Calculated properties

Formula, Space group, Method, Remark, Cell volume per atom [Å^3/atom]
W2Mo9, C2/m, EAM (force field), -, 16
ZnGa2Se4, Fd-3m, HSE06, -, 22
HfZr2S2Se4, Cm, r²SCAN+D3(BJ), -, 25
In2Ga2BAs5, I-4m2, r²SCAN+D3(BJ), -, 23
Hf3Te, I-4, r2SCAN, -, 22
Ti4AuZnC2, P-6m2, PET-OMAD-S (machine-learned potential), -, 13
CaPd4Sn2, I4/mcm, PET-OMat-S (machine-learned potential), -, 20
TiMo2Si5Ge, C2, r2SCAN, -, 14
Ba3In2P4, C2/m, HSE06, -, 30
Sn2Ag3AuIn2Bi2, P3m1, PBEsol, -, 28
CdIrAlSn, Cmc21, SOGGA, -, 18
RuPt4Pd3, I4/mmm, r2SCAN, -, 15
Na5CuAs2, C2/m, PET-MAD-S 1.6 (machine-learned potential), -, 22
TiAl8, I4/mmm, r2SCAN, -, 16
BaY2O4, Fd-3m, PBEsol, -, 17
AgIn2PTe2, I-4m2, PBEsol, doubtful: it relaxed to a cell whose proportions differ from the given one's by over 8%, 30
Ta3TiRh4Cu16, P-43m, PBEsol, -, 12
Ti2PdGe2, P4/mbm, PET-OMAD-S (machine-learned potential), -, 15
BaSrYTaO6, I-4, HSE06, -, 15
Mg5NiZn4, P4/mmm, PET-OMat-S (machine-learned potential), -, 17
Ti8V4PdAu3, Cm, PBEsol, -, 15
ScNbO4, Cmmm, PBEsol, -, 12
ordered Sn1.5Si0.5Se3O, C222, MACE-MPA-0 (machine-learned potential), -, 22
Ga3Al2N2P3, I-4m2, PET-OMAD-S (machine-learned potential), -, 16